PtNiGeSi (space group Pmn21), (100) surface plane, d_slab = 8.7 Å
functional: PBEsol
surface energy σ: 1.67 J m⁻²

YPdAl (space group P31m), neutral V_Al, 27-atom cell, chemical potentials of the pure elements
functional: PET-OMat-S (machine-learned potential)
formation enthalpy: 1.62 eV

BiFe2AlO6 (space group R3), neutral Al vacancy, 40-atom cell
functional: PBE
total spin moment per cell: 3.012 μB
maximum local spin moment: 3.591 μB

TiAl (space group P-6m2), (11-20) surface plane, d_slab = 7.1 Å
functional: PBEsol
mean distance to the closest neighbouring atom: 2.719 Å
z_max − z_min of the slab's atomic positions: 5.491 Å
shortest interatomic distance: 2.683 Å

CoPtGeSi (space group P21), (100) surface plane, d_slab = 9.5 Å
functional: LDA
remark: doubtful: the k-mesh, or the interpolation on it, may be too coarse
density of states N(E) averaged over approximately EF ± 0.2 eV: 0.520 states/eV per atom

PbFCl-type BaFCl
functional: GLLB-SC
direction-averaged hole mass mh (harmonic mean): 1.809 m₀

CsCl-type TiCo, (110) surface plane, d_slab = 6.3 Å
functional: vdW-DF
net spin moment: 0.02 Bohr magnetons per atom

rock-salt NbC (space group Fm-3m), (001) surface plane, d_slab = 11.2 Å
functional: PW91
E_vac − EF: 3.74 eV
measured: NbC (Fm-3m): work function 3.8 eV

InSb-I, (110) surface plane, d_slab = 6.9 Å
functional: PBEsol
E_vac − E_VBM: 4.60 eV
measured: ionisation energy 4.77 eV (single crystal, (110) face, 300 K, p-type, 5e14 cm-3, photoelectric emission)

ZnSiTe3 (space group R3m), ultrathin sheet, layer count 3
functional: LDA
remark: doubtful
E_vac − EF: 5.07 eV

KI (space group Fm-3m), (001) surface, 10.8 Å film
functional: HSE06@PBE
E_vac − E_VBM: 6.39 eV
measured: KI (Fm-3m): ionisation energy 7.19 eV (photoelectric threshold)

Cd3Se2Te (space group P21), Sb_Se (site 1 of 2), 1 out of 8
functional: PBEsol
lattice parameter a: 4.383 Å
unit-cell parameter b: 7.256 Å
c: 11.73 Å
average bond length at the dopant site (4 nearest neighbors): 2.732 Å
volumetric strain based on volume per atom: 1.410 %

O1-CoO2
functional: rev-vdW-DF2
net spin moment: 0.22 Bohr magnetons per atom

CuPt-ordered Ga2PAs (space group R3m), (11-20) surface, 5.9 Å film
functional: PBEsol
electron affinity: 4.98 eV

W2B (space group I4/mcm), neutral V_B, 24-atom simulation cell
functional: r2SCAN
density of states N(E) averaged over approximately EF ± 0.4 eV: 0.495 states/eV per atom

MgLiP (space group P-62m), (10-10) surface, 17.0 Å film
functional: PBEsol
E_vac − E_VBM: 3.87 eV